Simulation summary

crystal & case & theory & remark & quadrupole coupling C_Q of ¹¹⁵In [MHz] \\
\hline
amorphous form of InGaZnO₄ & In atom (bonded to 6 O; 3.96 Å from the defect) at an O vacancy holding one H (charge -1; as H on metal; the missing O was bonded to 1 In, 1 Ga and 1 Zn; nearest metals Ga at 1.4 Å, In at 1.7 Å, Zn at 2.2 Å, Zn at 3.3 Å and In at 3.5 Å) & LAK on r2SCAN geometries & such values missed their lab check, which had only other elements; a learned potential made the glass; metals trap two of the electrons, and in HSE06 such forms are almost never as stable as charge +1 & -144 \\